Simulation summary

| Compound | Symmetry | Case | Method | Remark | Result |
|---|---|---|---|---|---|
| ZrTi2FeNi2 | No. 11 | - | MACE-MPA-0 (machine-learned potential) | doubtful | G_H 37.56 GPa; Hill-averaged Young's modulus 103.3 GPa; VRH Poisson's ratio 0.376; v_L (polycrystal) 5.250 km s⁻¹; transverse sound velocity v_t of the polycrystalline aggregate 2.341 km s⁻¹; Debye temperature derived from elastic moduli 322.2 K |
| Ge4SSe3 | Pm | - | r2SCAN+rVV10 | - | formation energy -0.24 eV per atom |
| β-SiC | - | (110) slab, hydrogen-terminated film, 9.2 Å thick | PBE+D3(BJ) | - | E_vac − E_VBM 5.11 eV |
| PtIrSi2 | No. 31 | - | PBE+rVV10L | - | N(E) within ~0.4 eV of E_F 0.148 states/eV per atom |
| TaNb2Ge6 | No. 21 | - | r2SCAN+rVV10 | doubtful: it includes the strain energy of another functional's geometry | formation energy -0.31 eV per atom |
| ordered Sr0.5Ba0.5H2 | No. 123 | (101) slab, 3.5 Å thick layer | PBE | - | surface energy γ 0.30 J m-2 |
| Sc2InAl2N5 | No. 160 | O substitutional on N (site 1 of 5), 20% O substitution | PBE | - | theoretical largest eigenvalue gap in the neighborhood of the Fermi level 1.498 eV; theoretical energy separation between the highest filled and lowest empty states 0.000 eV |
| In2PN | No. 115 | Si substitutional on P, 1 of 8 replaced | PBE | doubtful | total spin magnetic moment of the cell 0.258 μ_B; highest spin magnetic moment among all atomic sites 0.043 μ_B |
| Ga2Al3P4As | No. 160 | (11-20) slab, 3.9 Å thick layer | vdW-DF-C09 | - | E_vac − E_VBM 5.63 eV |
| LaNiZn | P-62m | (10-10) surface, 6.3 Å film | PBE | - | average nearest-neighbor distance ⟨d_NN⟩ 2.688 angstrom; film thickness t from the outermost nuclear positions 4.926 angstrom; shortest interatomic contact 2.556 angstrom |
| ferroelectric orthorhombic HfO2 | - | (100) slab, 10.6 Å thick layer | HSE06@PBE | - | E_vac − E_VBM 8.29 eV |
| Ti4O5 | I4/m | F substituting for O (5-fold site), 1 in 20 | LDA | - | N(E) within ~0.4 eV of E_F 0.426 states/eV per atom |